Si(100)-(2×1) slab with one OH at the same end of every dimer in a row and one H at the opposite end, O atom (in ClMoO2; bonded to Mo; one of 2 alike) of the adsorbed product of the step O-H* + MoO2Cl2 → O-MoO2Cl* + HCl, adsorbed at an areal density of 0.85/nm²
functional: PBEsol ΔSCF on r²SCAN+rVV10 geometries
remark: its lab check passed, but had no case like this; the product may have lower forms; less sure, as electrons probably drifted into a level that the hole pulls down
core-level O 1s binding energy (from the vacuum level of the adsorbate-free surface, calibrated to one measured line): 535.39 eV

α-cristobalite SiO2(101) slab with single (Q3) silanols at a coverage of 4.9 nm⁻², surface O atom (bonded to H, and to Si of the adsorbate; accepting an H bond from O, donating an H bond to O; 0.8 Å above the adsorbate-free surface's top heavy atom) beside reacted SiCl2 (turned into Cl2HOSi (with OH from the slab, on Si)), adsorbed at an areal density of 0.61/nm²
functional: PBEsol ΔSCF on r²SCAN+rVV10 geometries
remark: its lab check passed, but had no case like this; other products may be lower
core-level O 1s binding energy (from the vacuum level of the adsorbate-free surface, calibrated to one measured line): 538.20 eV
core-level O 1s binding-energy shift (relative to the substrate's own line): 0.26 eV

hydroxylated α-Al2O3(0001), with 15.3 bridging OH per nm², O atom (in a molecule with no bond to the surface; bonded to H and C; accepting an H bond from O, donating an H bond to O) of intact adsorbed hexafluoroacetylacetone (enol), coverage 0.73 per nm²
functional: r²SCAN ΔSCF on r²SCAN+rVV10 geometries
remark: its lab check passed, but had no case like this; at best metastable, as a reacted form is lower; less sure, as electrons probably drifted into a level that the hole pulls down
core-level O 1s binding energy (from the vacuum level of the adsorbate-free surface, calibrated to one measured line): 539.23 eV
core-level O 1s binding-energy shift (relative to the substrate's own line): 4.99 eV
final-state (screening) part of the O 1s shift (relative to the substrate's own line): 0.37 eV

hydroxylated m-HfO2(001) slab with 7.6 bridge-bonded OH per nm² of surface, O atom (in C5H7O2; bonded to C, and to Hf of the surface) of reacted acetylacetone (enol) (split into C5H7O2 (on Hf) and H (on O)), adsorbed at an areal density of 0.95/nm²
functional: HSE06 ΔSCF on r²SCAN+rVV10 geometries
remark: its lab check passed, but had no case like this; other products may be lower
core-level O 1s binding energy (from the vacuum level of the adsorbate-free surface, calibrated to one measured line): 536.36 eV
core-level O 1s binding-energy shift (relative to the substrate's own line): 1.04 eV

hydroxylated m-ZrO2(-111) slab with 4.5 bridge-bonded OH per nm² of surface, surface O atom (bonded to Zr, and to Zr of the adsorbate; accepting an H bond from O; 0.3 Å above the adsorbate-free surface's top heavy atom) beside the adsorbed product of the step O-Zr(C5H5)(NMe2)2* + H2O → O-Zr(C5H5)(NMe2)(OH)* + HNMe2 (earlier: ZrCp(NMe2)3 binds at O-H and loses NMe2 as HNMe2), adsorbed at an areal density of 0.75/nm²
functional: HSE06 ΔSCF on r²SCAN+rVV10 geometries
remark: its lab check passed, but had no case like this; the product may have lower forms
core-level O 1s binding energy (from the vacuum level of the adsorbate-free surface, calibrated to one measured line): 534.26 eV
core-level O 1s binding-energy shift (relative to the substrate's own line): -0.37 eV

a-InGaZnO4 with OH coverage of 6.9 nm⁻², surface O atom (bonded to H and Ga, and to Si of the adsorbate; 0.2 Å above the adsorbate-free surface's top heavy atom) beside intact adsorbed SiH2I2, adsorbed at an areal density of 0.86/nm²
functional: PBEsol ΔSCF on r²SCAN+rVV10 geometries
remark: its lab check passed, but had no case like this; one small patch, and a learned potential made the glass; the surface is metastable, as it has a lower form; at best metastable, as a reacted form is lower
core-level O 1s binding energy (from the vacuum level of the adsorbate-free surface, calibrated to one measured line): 538.36 eV
core-level O 1s binding-energy shift (relative to the substrate's own line): 3.72 eV

clean NiSi(010) (Pnma setting, b the shortest axis), O atom (in OS; bonded to S, and to Si of the surface) of reacted SOCl2 (split into OS (on Ni and Si) and 2 × Cl (on Si)), adsorbed at an areal density of 0.89/nm²
functional: PBEsol ΔSCF on r²SCAN+rVV10 geometries
remark: its lab check passed, but had no case like this; the thin slab distorts; the surface is metastable, as it has a lower form; other products may be lower
core-level O 1s binding energy (from the Fermi level, calibrated to one measured line): 531.06 eV

(2×2)-O_fcc/Ir(111) at θ_O = 0.25, O atom (bonded to O, and to 2 Ir of the surface) of intact adsorbed O2, adsorbed at an areal density of 0.98/nm²
functional: RPBE ΔSCF on r²SCAN+rVV10 geometries
core-level O 1s binding energy (from the Fermi level, calibrated to one measured line): 531.37 eV

fluorinated hexagonal La2O3(0001), with 15.0 F per nm²
functional: PBEsol ΔSCF on r²SCAN+rVV10 geometries
remark: its lab check passed, but had no case like this; one of several forms of this termination; the surface is metastable, as it has a lower form; the substrate's O line converged slowly
core-level O 1s binding energy (interior line, about 6 Å deep, from the vacuum level, calibrated to one measured line): 534.60 eV

hydroxylated rutile SnO2(110), with 4.7 terminal OH and 4.7 bridging OH per nm², surface O atom (bonded to Sn, and to Hf of the adsorbate; level with the adsorbate-free surface's top heavy atom) beside the adsorbed product of the step O-H* + HfCl4 → O-HfCl3* + HCl, coverage 0.78 per nm²
functional: r²SCAN ΔSCF on r²SCAN+rVV10 geometries
remark: its lab check passed, but had no case like this; the product may have lower forms
core-level O 1s binding energy (from the vacuum level of the adsorbate-free surface, calibrated to one measured line): 535.20 eV
core-level O 1s binding-energy shift (relative to the substrate's own line): -0.80 eV
initial-state part of the O 1s shift (relative to the substrate's own line): -1.02 eV
final-state (screening) part of the O 1s shift (relative to the substrate's own line): 0.22 eV